Computed values

magnesium tin nitride MgSnN₂ (Cm, no. 8) / TASK / conduction-band effective mass: 0.20 m0
intermetallic MnFe₃PtNi (Pmm2, no. 25), at a pressure of 2.5 GPa / r2SCAN (remark: doubtful) / cell volume per atom: 12.7 Å³/atom
Au2NiSn (P4/mmm) / TM (remark: doubtful) / Fermi velocity averaged over the Fermi surface: 5.981 10⁵ m/s
intermetallic MgZrAu (P4/nmm, no. 129) / PET-OMat-S (machine-learned potential) / cell volume per atom: 20.6 Å³/atom